First-principles data

When BaSrCoGe in No. 6 (periodic 2/2 multilayer) is calculated with HSE06 (remark: doubtful: it includes the strain energy of another functional's geometry), the E_form is 0.00 eV/atom.

We ran PBEsol on Sc3Sb2Te in No. 164 and found that its DOS within ~0.4 eV of EF is 0.413 states/eV per atom.

When Hf2C in P-3m1 is calculated with PET-OMAD-S (machine-learned potential), the E_form is -0.73 eV/atom.

When Cr2HfZrTa2C6 in No. 25 (periodic 1/1 multilayer) is calculated with r2SCAN, the net magnetization is 0.40 μ_B/atom.

When Nb2Co3Ge in No. 194 is calculated with r2SCAN, the average volume per atom is 12.9 A^3/atom.

We ran r2SCAN on chalcopyrite zinc silicon arsenide and found that its average volume per atom is 21.5 A^3/atom.

We ran PET-OMAD-S (machine-learned potential) on Hg4SrBi2 in No. 166 and found that its E_form is -0.26 eV/atom.

We ran SevenNet-l3i5 (machine-learned potential) on Fe2Co2Ni3Pd3 in Pm (1 + 1 superlattice) and found that its G_VRH is 55.00 GPa, its Young's modulus E in the Hill approximation is 146.8 GPa, its polycrystalline Poisson's ratio ν (Hill average) is 0.335, its polycrystalline longitudinal elastic wave velocity vl is 4.805 km s⁻¹, its polycrystalline transverse sound velocity is 2.396 km s⁻¹ and its Debye temperature from elastic constants is 344.3 K.

When Ti2GaC in No. 160 is calculated with PBEsol, the E_form is -0.81 eV/atom.

We ran PBEsol on wurtzite-derived Zn2PN3 and found that its average volume per atom is 10.4 A^3/atom.

When a sheet of boron monoselenide (bilayer, 0° twist, Se atop Se) is calculated with HISS, the theoretical minimum direct band gap is 4.537 eV.

When CsSnClBr2 in No. 38 is calculated with MACE-MPA-0 (machine-learned potential), the average volume per atom is 39.0 A^3/atom.

We ran PET-OMat-S (machine-learned potential) on Ti2Ta2NbWCo2 in No. 115 (periodic 1/1 multilayer) and found that its G_VRH is 67.39 GPa, its Young's modulus E in the Hill approximation is 180.0 GPa, its polycrystalline Poisson's ratio ν (Hill average) is 0.335, its polycrystalline longitudinal elastic wave velocity vl is 4.865 km s⁻¹, its polycrystalline transverse sound velocity is 2.422 km s⁻¹ and its Debye temperature from elastic constants is 325.2 K.

When CaNiPdGeSi in No. 28 (periodic 2/2 multilayer) is calculated with MACE-MPA-0 (machine-learned potential), the average volume per atom is 17.3 A^3/atom.

We ran TM on Mo2CoCu in No. 25 and found that its DOS within ~0.4 eV of EF is 0.788 states/eV per atom.

When Zr2TaAu in No. 123 is calculated with EAM (force field), the compression modulus is 129 GPa.